DFT results

Crystal  Symmetry  System  Functional  Remark  Result
adsorbate-free Al(111)  -  band of the antisymmetric N-C stretch of CH3 bonded to N (mixed with the rock of CH3 bonded to N; the higher in wavenumber of 2 such; one mode per cell) at the reacting site after the step SiMe3* → SiMe2* + Me* (earlier: SiMe3(NMe2) dissociates at its bond to NMe2), cell area 1.1 nm²  rev-vdW-DF2  the product may have lower forms  mean bond distance of the stretching bonds 1.482 Å
monoclinic O2Zr  -  diffusion of interstitial Fe, path: the lowest for long-range travel along one line, charge +3  PBEsol  a change of spin could lower the barrier; not checked against measurements  migration barrier 3.02 eV
CdMg3Te4  P-43m  Al atom occupying a Cd lattice site, chemically ordered alloy  HSE06  a further charge may be stable; this method missed its lab check  highest stable charge state 1 e; lowest charge state that is stable -1 e
iPrOH adsorbed on Si(100)-(2×1), with one F on each dimer atom  -  molecularly adsorbed at 0.85 per nm²  HSE06-D3//r2SCAN+rVV10  not checked against measurements  binding energy to the surface (negative if bound) -0.55 eV
wurtzite CdSe (P63mc) with Br on 6.25% of the Se sites (1.1×10²¹ cm⁻³)  -  periodic array of neutral dopants, at the undoped r2SCAN+rVV10 lattice, no spin-orbit coupling  LAK on r2SCAN geometries  not checked against measurements  number of free electrons per dopant atom 1
Ru  P63/mmc  atomic B_ads on the (0001) face, unreconstructed, with the B step (close-packed, with a triangular microfacet), on the vicinal (01-19) surface with terraces 10.5 Å wide on average, between A and B steps in turn, one B per 8.1 Å of step  RPBE on rescaled PBEsol geometries  the same calculation in r2SCAN+rVV10 missed its lab check  step binding energy (most stable step site vs. most stable terrace site, positive if the step is favored) 0.23 eV; change in step line energy upon B segregation from the terrace to the step edge -28 meV/Å; log₁₀(θ_step/θ_terrace) for the most favorable step and terrace sites in the dilute Boltzmann limit at 25 °C 3.9; log₁₀(θ_step/θ_terrace) for the most favorable step and terrace sites in the dilute Boltzmann limit at 200 °C 2.4; log₁₀(θ_step/θ_terrace) for the most favorable step and terrace sites in the dilute Boltzmann limit at 400 °C 1.7
non-crystalline HfO2 carrying 6.7 OH per nm² of surface  -  C atom (in C12H33HfN4; bonded to 2 H, N and C; C-N 1.48 Å, C-C 1.51 Å) of reacted Hf(NEtMe)4 (turned into C12H33HfN4 (with H from the slab, on O)), adsorbed at a surface density of 0.42 × 10¹⁴ per cm²  r2SCAN ΔSCF on r2SCAN+rVV10 geometries  not checked against measurements; one small patch, and a learned potential made the glass; other products may be lower  E_B(C 1s) − E_B(C 1s of C bonded to 2 H, N and C in gas-phase Hf(NEtMe)4) -0.41 eV; initial-state part of the C 1s binding-energy shift relative to C bonded to 2 H, N and C in gaseous Hf(NEtMe)4 0.26 eV; ΔBE_FS of C 1s relative to C bonded to 2 H, N and C in gaseous Hf(NEtMe)4 -0.67 eV
wurtzite AlN  P63mc  Mg on Al's site next to Zr on Al's site, charge +1, spin 1/2, about Cs symmetry, nucleus: N with 4 Al at 1.89 Å, 2.89 Å from the atom with the most spin, mean of 2 alike  HSE06  -  principal component of A(¹⁴N) with the smallest absolute value -0.74 MHz; ¹⁴N A-tensor eigenvalue of intermediate magnitude -0.77 MHz; largest-magnitude principal value of the ¹⁴N hyperfine tensor 9.50 MHz; core polarisation term of the ¹⁴N isotropic HFCC -3.30 MHz